Calculations on the reaction Cu(hfac)2* → Cu(CF3C(O)CC(CF3)O)(hfac)* + H* on Al/Cu-terminated θ-CuAl2(101) (hfac: hexafluoroacetylacetonate) with harmonic transition-state theory on rev-vdW-DF2 (remark: this method missed its lab check on barriers; the surface itself rearranges; the barrier may be far too high, as the path may not begin at the reactant's lowest pose; it probably has a faster way to split) yield a log10 of the backward rate constant in site⁻¹ s⁻¹ at 300 °C and unit coverages of 5.4 and a log10 of the probability of reaction per surface impingement from the gas at 300 °C of 0.0.